monoclinic HfO2 [P21/c], Nb on Hf's site next to Si on Hf's site, charge +1 by r2SCAN -> Bader charge of Hf (one atom 4.5 Å from the defect's centre) 2.65 e, Bader charge of Hf (one atom 4.6 Å from the defect's centre) 2.65 e